Simulation summary

r²SCAN-L predicts that AuCo2Cu [P4/mmm, tetragonal] has an average DOS within approximately ±0.2 eV of the Fermi level of 0.733 states/eV per atom, an average electron speed at the Fermi level of 3.256 10⁵ m/s, a DOS spin polarization near EF of -64.00 % and a highest spin moment of any atom of 1.846 Bohr magnetons.
WC gives AlAuS2 [R-3m, rhombohedral] (+2% equibiaxial strain in (0001)) a theoretical direct band gap of 2.046 eV.
PET-OMat-S (machine-learned potential) predicts that AlAs2B3P2 [Fmm2, orthorhombic] has a volume per atom of 15.0 Å^3/atom.
HSE06 predicts that OTi4 [Pm-3m, cubic] (constrained to the Zr4O lattice) has an average DOS within approximately ±0.2 eV of the Fermi level of 0.590 states/eV per atom.
BEEF-vdW predicts that N2O2Pt [R-3m, rhombohedral] (ε_biax = +4.5% in the (0001) plane, all other strains zero) has an elastic strain energy of 36.09 meV atom⁻¹ and an average in-plane normal stress (+ tensile, − compressive) of 8.137 GPa.
r2SCAN predicts that ClO6PtRb [P312, trigonal] (-1% uniaxial deformation along [0001]) has an elastic strain energy of 0.299 meV atom⁻¹ and a uniaxial normal stress (compression negative) of -0.657 GPa.
r2SCAN gives MgN4SiY2 [I-42m, tetragonal] a total (electronic + ionic) dielectric constant of 12.3.
GAM gives BeMg3S3Te [R3m, rhombohedral] an orientationally averaged effective hole mass (harmonic average) of 0.777 mₑ, a polycrystalline shear modulus in the Voigt-Reuss-Hill approximation of 25.28 GPa, a Young's modulus E in the Hill approximation of 65.42 GPa, an elastic stiffness constant C11 of 90.64 GPa and an elastic stiffness constant C12 of 33.53 GPa.
LDA gives Pb2SSe [I41/amd] (at 2 GPa) a lowest zone-center optical phonon frequency (negative if imaginary) of 38.91 cm⁻¹.
PBEsol predicts that BaN2Zr [I-42d, tetragonal] has a volume per atom of 19.0 Å^3/atom.
rev-vdW-DF2 predicts that TiPt3 [I4/mmm] has an enthalpy of formation of -0.84 eV atom⁻¹.
rVV10 gives nickel perrhenate [P-3m1, trigonal] (+1% equibiaxial strain in (0001)) a volume per atom of 15.5 Å^3/atom.
MS-PBEl predicts that MgCu2SnTe4 [P-42m] has an enthalpy of formation of -0.31 eV atom⁻¹.
TPSS predicts that ordered ZrS1.5Te0.5 [P3m1, trigonal] (remark: doubtful: it includes the strain energy of another functional's geometry) has an enthalpy of formation of -1.41 eV atom⁻¹.
HSE06 gives Ga6BAs7 [R3m] a theoretical direct band gap of 0.596 eV and an orientationally averaged effective hole mass (harmonic average) of 0.140 mₑ.
PET-OMAD-S (machine-learned potential) predicts that AlPS2TeSe [P1] (2 + 2 superlattice) has a volume per atom of 25.5 Å^3/atom.
HSE06 predicts that GeSn2Se6 [C2/m] (remark: doubtful) has an orientationally averaged effective hole mass (harmonic average) of 0.402 mₑ.
r²SCAN+SOC gives CTaZr [C2/m, monoclinic] an enthalpy of formation of -0.66 eV atom⁻¹.
rev-vdW-DF2 gives ordered Hf2.5Zr0.5GaN [Amm2, orthorhombic] (remark: doubtful: it includes the strain energy of another functional's geometry) an enthalpy of formation of -1.12 eV atom⁻¹.
MS0 predicts that ordered Cs0.5Rb0.5CaSb [P4mm, tetragonal] has a volume per atom of 43.2 Å^3/atom.
PBEsol gives CrFeMn2Ti2 [C2/m, monoclinic] a magnetic moment of 0.32 Bohr magnetons per atom.
optPBE-vdW predicts that AuPt2Ru [P4/mmm, tetragonal] has an enthalpy of formation of 0.04 eV atom⁻¹.
HSE06 gives nickel germanate [Fd-3m, cubic] a theoretical E_gap of 3.78 eV.
PBEsol predicts that ordered AlAs0.5Sb0.5 [P3m1, trigonal] (-1.2% equibiaxial strain in (10-10)) (remark: doubtful) has a lattice thermal conductivity κL along c at 300 K of 18.66 W/m·K.
LDA gives ordered PbGe0.5Sn0.5 [Pmm2, orthorhombic] an enthalpy of formation of 0.17 eV atom⁻¹.
PET-OMAD-S+D3(BJ) (machine-learned potential) predicts that Ga4AlAs3Sb2 [R3m] (+2.4% biaxial strain in the (10-10) plane) has a lowest zone-center optical phonon frequency (negative if imaginary) of 33.99 cm⁻¹.
LDA gives ordered SrAgSi0.5Ge0.5 [P4mm, tetragonal] an average DOS within approximately ±0.2 eV of the Fermi level of 0.564 states/eV per atom.
v2-sregTM gives ordered Sn0.5Ge0.5 [Cm, monoclinic] an average DOS within approximately ±0.2 eV of the Fermi level of 0.102 states/eV per atom.
PBEsol+U predicts that GaGdIr3Y [R3m, rhombohedral] (P = 12 GPa) has a magnetic moment of 1.19 Bohr magnetons per atom.
HSE06 gives disilicon dinitride oxide [Cmc21, orthorhombic] (-0.8% equibiaxial strain in (100)) a theoretical E_gap of 6.69 eV.
LDA predicts that ordered AlP0.25As0.75 [P-4m2, tetragonal] has a theoretical direct band gap of 1.303 eV.
LDA gives TiHfCr4 [F-43m] a volume per atom of 13.3 Å^3/atom.